Within PBEsol, an Ir substitutional on Si (IrSi) in ε-FeSi (6.25% Ir-doped) is found to have a net spin magnetic moment per cell of 5.022 μ_B and a maximum spin magnetic moment on a single atom of 0.587 μ_B.
Within r2SCAN+rVV10, a neutral O interstitial defect (Oᵢ) in Pd₆CoMn in P4/mmm, no. 123 (32 atoms per supercell) (remark: doubtful) is found to have a net spin magnetic moment per cell of 32.36 μ_B.
An Y substitutional on Ca (YCa) in cubic perovskite CaRbH₃ (12.5% Y-doped) was studied in AM05 (remark: doubtful), where its net spin magnetic moment per cell equals 0.324 μ_B and its maximum spin magnetic moment on a single atom equals 0.104 μ_B.
Within PBEsol+D3(BJ), a neutral N interstitial defect (Nᵢ) in CaSrSi in P31m, no. 157 (27 atoms per supercell) (remark: doubtful) is found to have a net spin magnetic moment per cell of 0.030 μ_B and a maximum spin magnetic moment on a single atom of 0.004 μ_B.
A Re substitutional on Bi (ReBi) in Bi₂O₂Se in I4/mmm, no. 139 (1/18 substitution) was studied in r2SCAN+rVV10, where its net spin magnetic moment per cell equals 2 μ_B and its maximum spin magnetic moment on a single atom equals 1.632 μ_B.
Within TASK, a neutral Li vacancy (VLi) in RhLiRb₂H₆ in P3̄m1, no. 164 (60 atoms per supercell) is found to have a net spin magnetic moment per cell of 0.998 μ_B and a maximum spin magnetic moment on a single atom of 0.309 μ_B.
A S substitutional on As (SAs) in K₄Na₂AsBi in P6̄m2, no. 187 (1/4 substitution) was studied in HSE06 (remark: doubtful), where its net spin magnetic moment per cell equals 1 μ_B.
Within rVV10, Bi substituting for Ti in TiSe2O6 in R3 (1 in 4) (remark: doubtful) is found to have a net spin magnetic moment per cell of 0.452 μ_B and a maximum spin magnetic moment on a single atom of 0.040 μ_B.
A neutral F vacancy (Vac_F) in perovskite VKF₃ (40 atoms per supercell) was studied in vdW-DF-cx (remark: not the ground state), where its net spin magnetic moment per cell equals 25 μ_B and its maximum spin magnetic moment on a single atom equals 3.058 μ_B.
A neutral N vacancy (site 8 of 8) in Sc4InGa3N8 in P3m1 (48-atom cell) was studied in r2SCAN+rVV10, where its net spin magnetic moment per cell equals 1 μ_B and its maximum spin magnetic moment on a single atom equals 0.072 μ_B.
Within HSE03, a Sb substitutional on Te (SbTe) (site 5 of 6) in ZnCd₄MgTe₆ in P3m1, no. 156 (16.7% Sb-doped) (remark: doubtful: a missing or small moment may come from starting with too little spin, or none) is found to have a net spin magnetic moment per cell of 0.000 μ_B and a maximum spin magnetic moment on a single atom of 0.000 μ_B.
A Ca substitutional on Mo (CaMo) in 2H-MoSe₂ (12.5% Ca-doped) was studied in LDA (remark: doubtful: the moment doesn't fit the electron count, so bands are partly filled on this k-mesh), where its net spin magnetic moment per cell equals 1.234 μ_B and its maximum spin magnetic moment on a single atom equals 0.271 μ_B.
Within PBEsol, a neutral At vacancy (VAt) (site 2 of 3) in ordered K₀.₈Na₀.₂At in R3̄m, no. 166 (30 atoms per supercell) (remark: doubtful: the moment doesn't fit the electron count, so bands are partly filled on this k-mesh) is found to have a net spin magnetic moment per cell of 0.778 μ_B and a maximum spin magnetic moment on a single atom of 0.021 μ_B.
Within r2SCAN, a Ti substitutional on vanadium (Ti_V) in VTaO₅ in P4/nmm, no. 129 (1/4 substitution) is found to have a net spin magnetic moment per cell of 0.934 μ_B and a maximum spin magnetic moment on a single atom of 0.090 μ_B.
A neutral O vacancy (VO) (site 1 of 5) in ordered BaHf₀.₇₅Ti₀.₂₅O₃ in Amm2, no. 38 (40 atoms per supercell) was studied in r2SCAN (remark: doubtful), where its net spin magnetic moment per cell equals 0.268 μ_B and its maximum spin magnetic moment on a single atom equals 0.030 μ_B.
Within r2SCAN, a vanadium substitutional on Hf (site 1 of 3) in SnHf₃O₈ in P2, no. 3 (1/6 substitution) is found to have a net spin magnetic moment per cell of 1 μ_B and a maximum spin magnetic moment on a single atom of 0.842 μ_B.
Within r2SCAN+D3(BJ)-ATM, an As substitutional on S (AsS) in In₄HgP₄S in R3m, no. 160 (1/4 substitution) (remark: doubtful: the moment doesn't fit the electron count, so bands are partly filled on this k-mesh) is found to have a net spin magnetic moment per cell of 0.556 μ_B and a maximum spin magnetic moment on a single atom of 0.148 μ_B.
An Al substitutional on vanadium (Al_V) in palmierite-type V₂Ba₃O₈ (1/4 substitution) was studied in PBEsol, where its net spin magnetic moment per cell equals 2 μ_B and its maximum spin magnetic moment on a single atom equals 0.407 μ_B.
Within TM, a neutral Cu vacancy in KMgCuS2 in P2/c (40-atom cell) is found to have a net spin magnetic moment per cell of 1.001 μ_B and a maximum spin magnetic moment on a single atom of 0.268 μ_B.
An Ir substitutional on Ta (IrTa) in B-Ta₂O₅ (1/8 substitution) was studied in r2SCAN, where its net spin magnetic moment per cell equals 2 μ_B.
A W substitutional on Si (WSi) in wurtz-stannite Cu₂MgSiSe₄ (25% W-doped) was studied in r2SCAN, where its net spin magnetic moment per cell equals 2 μ_B and its maximum spin magnetic moment on a single atom equals 1.243 μ_B.
Within r2SCAN+D3(BJ)-ATM, a neutral Ac self-interstitial (Acᵢ) in CuAcTeO₆ in P312, no. 149 (27 atoms per supercell) is found to have a net spin magnetic moment per cell of 3 μ_B and a maximum spin magnetic moment on a single atom of 0.676 μ_B.
Bi substituting for Se in Hg2Zn2S3Se in Cm (1 in 4) was studied in PBEsol (remark: doubtful), where its net spin magnetic moment per cell equals 0.185 μ_B and its maximum spin magnetic moment on a single atom equals 0.038 μ_B.
Within revPBE0, a Ru substitutional on Ir (RuIr) in IrRbTe₂ in R3̄m, no. 166 (1/7 substitution) is found to have a net spin magnetic moment per cell of 1 μ_B and a maximum spin magnetic moment on a single atom of 0.915 μ_B.